Computed values

anatase titanium dioxide, Al–F defect pair (Al_Ti–F_O), charge +1, spin 1/2, about C1 symmetry, nucleus: F with 1 Al at 1.90 Å and 2 Ti at 2.12 to 2.29 Å, part of the defect, 2.6 Å from the atom with the most spin | DD-PBE0 on HSE06 geometries (remark: a lower, rearranged state exists) | isotropic ¹⁹F hyperfine coupling a: 22.4 MHz | axial ¹⁹F hyperfine coupling b (A∥ = a + 2b): 24.7 MHz | net spin on the atom (in its Voronoi cell): 0.012 electrons
α-alumina [#167], F–N defect pair (F_O–N_O), charge +1, spin 1/2, about C1 symmetry, nucleus: F with 3 Al at 1.89 to 2.16 Å, part of the defect, 2.66 Å from the atom with the most spin | HSE06 (remark: in a test radical the isotropic part was over 25% off the all-electron value) | isotropic ¹⁹F hyperfine coupling a: -12.3 MHz | axial ¹⁹F hyperfine coupling b (A∥ = a + 2b): 2.90 MHz
HfZrO4 [Pc], F on O's site next to Y on Zr's site, polar orthorhombic phase, Hf and Zr in alternate (001) planes, charge -1, spin 1/2, on the O site with 1 Hf and 2 Zr at a mean 2.11 Å, about C1 symmetry, nucleus: F with 1 Zr at 2.19 Å, 1 Hf at 2.21 Å and 1 Y at 2.34 Å, part of the defect, 2.19 Å from the atom with the most spin | PBEsol on HSE06 geometries (remark: this charge is never the stable one; in a test radical the isotropic part was over 25% off the all-electron value) | isotropic ¹⁹F hyperfine coupling a: -5.19 MHz | axial ¹⁹F hyperfine coupling b (A∥ = a + 2b): 7.99 MHz
cubic yttrium oxide, F–F defect pair (F_O–F_O), charge +1, spin 1/2, about C1 symmetry, nucleus: F with 4 Y at 2.29 to 2.42 Å, part of the defect, 2.42 Å from the atom with the most spin | r2SCAN on HSE06 geometries (remark: this charge is never the stable one; in a test radical the isotropic part was over 25% off the all-electron value) | isotropic ¹⁹F hyperfine coupling a: 202 MHz | axial ¹⁹F hyperfine coupling b (A∥ = a + 2b): 29.6 MHz